cyclo[CH(CH(CH3)2)CH2CH2CH(CH3)CH2CH2] adsorbed on Ru(10-15) by detailed balance with unit sticking on rev-vdW-DF2 (remark: this method missed its lab check on binding energies) → log10 k_des(200 °C) in s⁻¹ 3.0, log10 k_des(300 °C) in s⁻¹ 5.5, log10 k_des(400 °C) in s⁻¹ 7.2
EtCpH adsorbed on the Rh(211) surface, EtCpH: 1-ethylcyclopentadiene by detailed balance with unit sticking on RPBE//rev-vdW-DF2 (remark: the same calculation in rev-vdW-DF2 missed its lab check on binding energies) → log10 k_des(200 °C) in s⁻¹ 5.2, log10 k_des(300 °C) in s⁻¹ 7.5, log10 k_des(400 °C) in s⁻¹ 9.1
CH3C(CH2)NH2 adsorbed on Si-terminated NiSi2(111) by detailed balance with unit sticking on rev-vdW-DF2 (remark: this method missed its lab check on binding energies) → log10 k_des(200 °C) in s⁻¹ 5.7, log10 k_des(300 °C) in s⁻¹ 7.7, log10 k_des(400 °C) in s⁻¹ 9.0
SiCl2I2 adsorbed on the Si-terminated (112) surface of tetragonal MoSi2 by detailed balance with unit sticking on optB88-vdW//rev-vdW-DF2 (remark: the same calculation in rev-vdW-DF2 missed its lab check on binding energies; an adsorbate has partly split) → log10 k_des(200 °C) in s⁻¹ 5.5, log10 k_des(300 °C) in s⁻¹ 7.3, log10 k_des(400 °C) in s⁻¹ 8.5
SiCl2 on CsCl-structured RuSi(110), mixed Ru/Si termination by detailed balance with unit sticking on rev-vdW-DF2 (remark: this method missed its lab check on binding energies) → log10 k_des(200 °C) in s⁻¹ -9.3, log10 k_des(300 °C) in s⁻¹ -4.8, log10 k_des(400 °C) in s⁻¹ -1.6
SiF3N(CH3)2 adsorbed on Si/Ti-terminated C54-TiSi2(131) (axes a < b < c) by detailed balance with unit sticking on rev-vdW-DF2 (remark: this method missed its lab check on binding energies) → log10 k_des(200 °C) in s⁻¹ 7.2, log10 k_des(300 °C) in s⁻¹ 9.0, log10 k_des(400 °C) in s⁻¹ 10.3
CH2CHCHCCH2 adsorbed on Ni/Si-terminated NiSi(010) (axes b < a < c) by detailed balance with unit sticking on rev-vdW-DF2 (remark: this method missed its lab check on binding energies) → log10 k_des(200 °C) in s⁻¹ -15.3, log10 k_des(300 °C) in s⁻¹ -9.1, log10 k_des(400 °C) in s⁻¹ -4.8
AlH(CH3)Cl adsorbed on an aluminum-terminated γ-TiAl(110) slab by detailed balance with unit sticking on RPBE//rev-vdW-DF2 (remark: the same calculation in rev-vdW-DF2 missed its lab check on binding energies) → log10 k_des(200 °C) in s⁻¹ 5.7, log10 k_des(300 °C) in s⁻¹ 7.7, log10 k_des(400 °C) in s⁻¹ 9.1
CH3NCH2 adspecies on the Si-terminated (011) surface of PtSi (cell axes b < a < c) by detailed balance with unit sticking on optB88-vdW//rev-vdW-DF2 (remark: the same calculation in rev-vdW-DF2 missed its lab check on binding energies) → log10 k_des(200 °C) in s⁻¹ -2.7, log10 k_des(300 °C) in s⁻¹ 0.8, log10 k_des(400 °C) in s⁻¹ 3.2
Co(acac)2 adsorbed on Co/Si-terminated CoSi(100), acac: acetylacetonate by detailed balance with unit sticking on rev-vdW-DF2 (remark: this method missed its lab check on binding energies) → log10 k_des(200 °C) in s⁻¹ -10.8, log10 k_des(300 °C) in s⁻¹ -5.5, log10 k_des(400 °C) in s⁻¹ -1.8
SiH2Cl2 on the Si-terminated (110) surface of Mo5Si3 by detailed balance with unit sticking on optB88-vdW//rev-vdW-DF2 (remark: the same calculation in rev-vdW-DF2 missed its lab check on binding energies) → log10 k_des(200 °C) in s⁻¹ 3.4, log10 k_des(300 °C) in s⁻¹ 5.7, log10 k_des(400 °C) in s⁻¹ 7.2
SiI2 adsorbed on Si-terminated ZrSi2(021) (axes c < a < b) by detailed balance with unit sticking on rev-vdW-DF2 (remark: this method missed its lab check on binding energies) → log10 k_des(200 °C) in s⁻¹ -8.9, log10 k_des(300 °C) in s⁻¹ -4.4, log10 k_des(400 °C) in s⁻¹ -1.2
AlH2(dmap) adsorbed on Cu(111), dmap: 1-dimethylamino-2-propoxide by detailed balance with unit sticking on optB88-vdW//rev-vdW-DF2 (remark: the same calculation in rev-vdW-DF2 missed its lab check on binding energies; some starts fell apart, so it may be short-lived) → log10 k_des(200 °C) in s⁻¹ 1.0, log10 k_des(300 °C) in s⁻¹ 3.9, log10 k_des(400 °C) in s⁻¹ 5.9
TaBr4 on the Si-terminated (10-12) surface of TaSi2 by detailed balance with unit sticking on r²SCAN+rVV10//rev-vdW-DF2 (remark: the same calculation in rev-vdW-DF2 missed its lab check on binding energies) → log10 k_des(200 °C) in s⁻¹ -13.5, log10 k_des(300 °C) in s⁻¹ -8.0, log10 k_des(400 °C) in s⁻¹ -4.1
HMe-amd adsorbed on Al/Rh-terminated RhAl(110), HMe-amd: N,N'-dimethylacetamidine by detailed balance with unit sticking on optB88-vdW//rev-vdW-DF2 (remark: the same calculation in rev-vdW-DF2 missed its lab check on binding energies) → log10 k_des(200 °C) in s⁻¹ 5.4, log10 k_des(300 °C) in s⁻¹ 7.9, log10 k_des(400 °C) in s⁻¹ 9.7
HN(CH3)2 adsorbed on Mo(111) by detailed balance with unit sticking on RPBE//rev-vdW-DF2 (remark: the same calculation in rev-vdW-DF2 missed its lab check on binding energies) → log10 k_des(200 °C) in s⁻¹ 10.6, log10 k_des(300 °C) in s⁻¹ 11.5, log10 k_des(400 °C) in s⁻¹ 12.1
WO2 adsorbed on Si-terminated tetragonal WSi2(112) by detailed balance with unit sticking on RPBE//rev-vdW-DF2 (remark: the same calculation in rev-vdW-DF2 missed its lab check on binding energies; the surface itself rearranges) → log10 k_des(200 °C) in s⁻¹ -33.3, log10 k_des(300 °C) in s⁻¹ -24.4, log10 k_des(400 °C) in s⁻¹ -18.2
atomic F adsorbed on Ir(211) by detailed balance with unit sticking on RPBE//rev-vdW-DF2 (remark: the same calculation in rev-vdW-DF2 missed its lab check on binding energies) → log10 k_des(200 °C) in s⁻¹ -25.4, log10 k_des(300 °C) in s⁻¹ -18.4, log10 k_des(400 °C) in s⁻¹ -13.6
SiH3N(C(CH3)(NCH3))(CH3) on the Ni-terminated δ-Ni2Si(100) surface (b < a < c) by detailed balance with unit sticking on rev-vdW-DF2 (remark: this method missed its lab check on binding energies; some starts fell apart, so it may be short-lived) → log10 k_des(200 °C) in s⁻¹ -10.0, log10 k_des(300 °C) in s⁻¹ -4.8, log10 k_des(400 °C) in s⁻¹ -1.2
Al(N(CH3)2)2Cl on the Al termination of Al3Ti(110) by detailed balance with unit sticking on r²SCAN+rVV10//rev-vdW-DF2 (remark: the same calculation in rev-vdW-DF2 missed its lab check on binding energies) → log10 k_des(200 °C) in s⁻¹ -11.3, log10 k_des(300 °C) in s⁻¹ -5.9, log10 k_des(400 °C) in s⁻¹ -2.1
cyclo[CH2CH2CH2CHCH] adsorbed on Al-terminated RuAl(100) by detailed balance with unit sticking on optB88-vdW//rev-vdW-DF2 (remark: the same calculation in rev-vdW-DF2 missed its lab check on binding energies) → log10 k_des(200 °C) in s⁻¹ 5.9, log10 k_des(300 °C) in s⁻¹ 8.0, log10 k_des(400 °C) in s⁻¹ 9.4
SiI3N(C(CH3)(NCH3))(CH3) adsorbed on Si-terminated IrSi(011) (axes b < a < c) by detailed balance with unit sticking on rev-vdW-DF2 (remark: this method missed its lab check on binding energies; a lower, chelated state may have been missed) → log10 k_des(200 °C) in s⁻¹ 5.4, log10 k_des(300 °C) in s⁻¹ 8.0, log10 k_des(400 °C) in s⁻¹ 9.8
N(CH3)3_ads on platinum (111) by detailed balance with unit sticking on rev-vdW-DF2 (remark: this method missed its lab check on binding energies) → log10 k_des(200 °C) in s⁻¹ 2.9, log10 k_des(300 °C) in s⁻¹ 5.3, log10 k_des(400 °C) in s⁻¹ 7.0
BH2Cl adsorbed on Ni(111) by detailed balance with unit sticking on rev-vdW-DF2 (remark: this method missed its lab check on binding energies) → log10 k_des(200 °C) in s⁻¹ -2.9, log10 k_des(300 °C) in s⁻¹ 0.6, log10 k_des(400 °C) in s⁻¹ 3.0
adsorbed (CH3)2NNH2 on ε-TaN(10-11) (N termination) by detailed balance with unit sticking on r²SCAN+rVV10//rev-vdW-DF2 (remark: the same calculation in rev-vdW-DF2 missed its lab check on binding energies) → log10 k_des(200 °C) in s⁻¹ -5.5, log10 k_des(300 °C) in s⁻¹ -1.5, log10 k_des(400 °C) in s⁻¹ 1.3
Al(Me-amd)(CH3)2 adsorbed on Al/Ni-terminated NiAl(110), Me-amd: N,N'-dimethylacetamidinate by detailed balance with unit sticking on r²SCAN+rVV10//rev-vdW-DF2 (remark: the same calculation in rev-vdW-DF2 missed its lab check on binding energies) → log10 k_des(200 °C) in s⁻¹ 5.5, log10 k_des(300 °C) in s⁻¹ 8.2, log10 k_des(400 °C) in s⁻¹ 10.0
AlHCl2_ads on cobalt (0001) by detailed balance with unit sticking on RPBE//rev-vdW-DF2 (remark: the same calculation in rev-vdW-DF2 missed its lab check on binding energies; a bond is so stretched that an adsorbate may be little more than its pieces; some starts fell apart, so it may be short-lived) → log10 k_des(200 °C) in s⁻¹ 11.0, log10 k_des(300 °C) in s⁻¹ 11.9, log10 k_des(400 °C) in s⁻¹ 12.4
W(CO)6_ads on tungsten (110) by detailed balance with unit sticking on r²SCAN+rVV10//rev-vdW-DF2 (remark: the same calculation in rev-vdW-DF2 missed its lab check on binding energies) → log10 k_des(200 °C) in s⁻¹ 11.7, log10 k_des(300 °C) in s⁻¹ 12.6, log10 k_des(400 °C) in s⁻¹ 13.1
TaI3 on the Al-terminated (110) surface of Al3Ta by detailed balance with unit sticking on rev-vdW-DF2 (remark: this method missed its lab check on binding energies) → log10 k_des(200 °C) in s⁻¹ -30.9, log10 k_des(300 °C) in s⁻¹ -22.3, log10 k_des(400 °C) in s⁻¹ -16.3
Mo((CH3)3CN)2(N(CH3)2)2 adsorbed on Mo/N-terminated β-Mo2N(001) by detailed balance with unit sticking on r²SCAN+rVV10//rev-vdW-DF2 (remark: the same calculation in rev-vdW-DF2 missed its lab check on binding energies) → log10 k_des(200 °C) in s⁻¹ -41.4, log10 k_des(300 °C) in s⁻¹ -29.8, log10 k_des(400 °C) in s⁻¹ -21.8
cyclo[CH2CH2CH2CH2CH2CH2CHCH] adsorbed on θ-phase CuAl2(001) with Al termination by detailed balance with unit sticking on r²SCAN+rVV10//rev-vdW-DF2 (remark: the same calculation in rev-vdW-DF2 missed its lab check on binding energies) → log10 k_des(200 °C) in s⁻¹ 3.8, log10 k_des(300 °C) in s⁻¹ 6.3, log10 k_des(400 °C) in s⁻¹ 8.0
cyclo[CH2CH2CH2CH2CH2] adsorbed on Si-terminated MnP-type RhSi(011) (axes b < a < c) by detailed balance with unit sticking on rev-vdW-DF2 (remark: this method missed its lab check on binding energies) → log10 k_des(200 °C) in s⁻¹ 11.1, log10 k_des(300 °C) in s⁻¹ 11.9, log10 k_des(400 °C) in s⁻¹ 12.4